Calculated properties

- α-Al2O3 (space group R-3c), Se on O's site, charge +4, Se relaxed off the site, like an interstitial beside a vacancy: HSE06 distance r(Se–Al) to the 3rd nearest of the Al atoms adjacent to Se or to its site before relaxation 2.91 angstrom, Se–Al stretching force constant for the 3rd nearest Al among the neighbors of Se and of its initial site 1.6 eV/Å², d(Se–Al) for the 4th closest Al atom among the neighbours of Se and of its initial site 3.12 angstrom, Se–Al stretching force constant for the 4th nearest Al among the neighbors of Se and of its initial site 0.4 eV/Å²